TlCa3N [Pm-3m, no. 221] / r²SCANh / V/N: 23.8 A^3/atom
Mg6In2N [P4/mmm] / r2SCAN meta-GGA / V/N: 18.9 A^3/atom